DFT results

[r2SCAN+rVV10] a-SiO₂ with 1.4 free OH/nm², ligand transfer O* + NbF5 → O-NbF4* + F*, which hands F to a top Si atom (originally bonded to 4 O), 1.45 nm² cell (remark: one patch of a glass that a learned potential made; the site is in a strained three-membered ring; the surface is metastable, as it has a lower form): Bader charge of the reacting O at the TS = -1.55 e, Bader charge of the reacting Si at the TS = 3.33 e, Bader charge of the reacting Nb at the TS = 3.04 e, Bader charge of the reacting F at the TS = -0.84 e
[harmonic transition-state theory on rev-vdW-DF2] SiI₂CH₃* -> SiICH₃* + I* on PtSi(011) with Si termination, in the b < a < c setting (remark: this method missed its lab check on barriers; no saddle, as the path falls straight to the products): 200 °C forward rate constant, log10(k/s⁻¹) = 10.6, 300 °C forward rate constant, log10(k/s⁻¹) = 10.9, 400 °C forward rate constant, log10(k/s⁻¹) = 11.1, base-10 logarithm of the per-site reverse rate constant in s⁻¹ at 300 °C and unit coverages = 7.6
[DFT-r2SCAN] (22-47) twin in WC-type TaN (remark: not checked against measurements; a lower structure may exist): W_sep = 3.97 J/m2
[r2SCAN-D4//PBE0-D3(BJ)] gas-phase reaction Cr(CO)5 → Cr(CO)4 + CO (remark: this method missed its lab check): bond dissociation enthalpy at 298 K = 180.7 kJ mol⁻¹
[r2SCAN with HSE06 band edges] zinc-blende Ge₀.₅Si₀.₅, bromine-for-germanium substitution, in the growth that favours it most, with chemical potentials relative to the elements of -1.15 eV for Br and 0 eV for Ge (remark: not converged with the cell's size; not checked against measurements): formation energy at the VBM for charge state -1 = 5.80 eV, formation energy at the VBM for charge state -2 = 7.01 eV
[DFT-r2SCAN] monoclinic HfO2 in P21/c, In on Hf's site next to S on O's site, charge +3, at a 4-fold site of O, C1 symmetry, local vibrational mode: the highest of 2, mainly a stretch of O-S (remark: its lab check passed, but had no case like this; may lie within the host's longitudinal optical band): vibrational frequency in the harmonic approximation = 864 1/cm, harmonic vibrational wavenumber after ³²S → ³⁴S isotopic substitution at the S atom of the defect = 858 1/cm, ω_harm (¹⁶O→¹⁸O, one O at 1.59 Å from defect S) = 842 1/cm
[r2SCAN + a Boltzmann size-effect model] CrB-type niobium monoboride, (101) top surface, current along [10-1], single crystal with fully diffuse surfaces (remark: not checked against measurements; its bulk resistivity comes from a calculation that missed its lab check): resistivity at 295 K for a film thickness of 5 nm = 22.7 μΩ·cm, resistivity at 295 K for a film thickness of 10 nm = 16.8 μΩ·cm, resistivity at 295 K for a film thickness of 20 nm = 13.6 μΩ·cm
[transition-state theory on CCSD(T)//PBE0-D3(BJ)] the gas-phase reaction AlMe2(NiPr2) → AlMe2(NHiPr) + propene (remark: not checked against measurements): log10[k∞(200 °C)/s⁻¹] = -18.2, log10[k∞(300 °C)/s⁻¹] = -12.7, log10[k∞(400 °C)/s⁻¹] = -8.8